Calculated properties

the dissociation of adsorbed CoH(PF3)4 into adsorbed CoH(PF3)3 and PF3 on the Co/Si-terminated CoSi(100) surface already bearing 2.6 PF3 per nm² (slab cell with a surface area of 1.56 nm²) was studied in RPBE//rev-vdW-DF2 (remark: an earlier saddle may be higher; the reactant is unbound in this method, so this means little), where its barrier height from the adsorbed reactant to the transition state equals 0.76 eV.
Within rev-vdW-DF2, H2O adsorbed on Ir(111) precovered with 2.9 CH2CHCH2 per nm² (1.03 nm² cell) (remark: this method missed its lab check on clean surfaces; it binds differently on the clean surface) is found to have a change in adsorption energy relative to the clean surface (positive = weaker binding) of 0.17 eV.
Se on Zn's site in zinc-blende ZnSe in F-43m (net spin 1 μB at charge +1 and 0 μB at charge 0) was studied in HSE06 + one-dimensional multiphonon theory (remark: from an extrapolated curve; other routes probably dominate; such values missed their lab check badly, and real capture can be far faster), where its direct multiphonon electron capture cross-section at 300 K, charge state +1 equals 2.6e-22 cm², its direct multiphonon electron capture cross-section at 450 K, charge state +1 equals 5.6e-20 cm², its nonradiative electron capture coefficient at 300 K, direct multiphonon emission, for a center initially in charge state +1 equals 8.5e-15 cm³/s and its activation energy of the electron capture cross-section near 300 K, charge state +1 equals 0.38 eV.
wurtzite GaN co-doped with Mg (6.25% of cation sites) and Mo (2.08% of cation sites) (no applied stress, one quasirandom Ga44Mg3MoN48 supercell, single-domain homogeneous reversal by way of the h-BN-type structure) was studied in HSE06 on r2SCAN+rVV10 geometries (remark: not checked against measurements), where its ΔEsw (switching barrier) equals 414.9 meV per formula unit.